(2×1)-reconstructed Si(100) with each dimer capped by one NH2 and one H (NH2 groups all on the same side of the row), butanethiol adsorbed, 1.18 nm² slab cell, gas phase at 10 Pa / transition-state theory on ωB97M-V//r2SCAN+rVV10 (remark: not checked against measurements) / log10 of the equilibrium fractional coverage by the intact molecule, ignoring reactions (250 °C) -7.6
4H-SiC(000-1) that is otherwise covered with H, reaction SiH3CH3(g) → SiH2CH3* + H* (dissociative adsorption) at two neighbouring top atoms (bare C and bare C), surface cell area 0.98 nm² / rev-vdW-DF2//r2SCAN+rVV10 (remark: not checked against measurements) / adsorption energy before reaction (negative if bound) -0.34 eV / reaction energy (from the separated reactants to the product) -4.34 eV
α-quartz SiO2 (P3221), Ge on Si's site next to N on O's site, charge 0, spin 1/2, about C1 symmetry, nucleus: Ge with 3 O at 1.73 Å and 1 N at 1.80 Å, part of the defect, 1.8 Å from the atom with the most spin / hybrid DFT (HSE06) / quadrupole coupling eQVzz/h of ⁷³Ge 21.6 MHz / field-gradient asymmetry η 0.50 / net spin on the atom (in its Voronoi cell) 0.003 electrons / net s spin on the atom (in its PAW sphere) -0.007 electrons / net p spin on the atom (in its PAW sphere) -0.010 electrons / net d spin on the atom (in its PAW sphere) 0.009 electrons
Rh/GaS monolayer with one upper-face S monovacancy (one Rh atom, no substrate), as-landed position, atom supplied from below / r2SCAN+rVV10 (remark: this method missed its lab check) / height above the sheet's mid-plane -3.21 Å
OH-terminated amorphous HfO2 (6.7 OH nm⁻²), reaction O-H* + SiMe3(NEt2) → O-SiMe3* + HNEt2 (SiMe3(NEt2) = (diethylamino)trimethylsilane), 1.19 nm² surface unit cell / r2SCAN+rVV10 (remark: one patch of a glass that a learned potential made) / length of the new Si-O bond in the product 1.68 Å
amorphous InGaZnO4, O atom (neighbours Ga at 1.85 Å (which has 4 O), In at 2.19 Å (6 O), In at 2.23 Å (6 O), In at 2.63 Å (6 O); 3.93 Å from the defect) at an O vacancy (charge +2; the missing O was bonded to 2 Ga and 1 Zn; nearest metals Ga at 2.3 Å, Zn at 2.4 Å, Ga at 2.4 Å, Ga at 3.1 Å and In at 3.5 Å) / LAK on r2SCAN geometries (remark: such values missed their lab check; a learned potential made the glass) / quadrupole coupling C_Q of ¹⁷O 3.84 MHz / field-gradient asymmetry η 0.05
rhombohedral lanthanum aluminate (#167), Sb_La, atoms exchanged with reservoirs of the pure elements / r2SCAN with HSE06 band edges (remark: not checked against measurements) / formation energy with Fermi level in mid gap 7.56 eV / most stable charge with Fermi level in mid gap 0.00 e
antiparallel bilayer of WS2 in AbA CbC stacking, stacking listed bottom to top, anions in uppercase / rev-vdW-DF2 (remark: not checked against measurements) / valence band maximum relative to the vacuum above -5.591 eV / conduction band minimum relative to the vacuum above -4.113 eV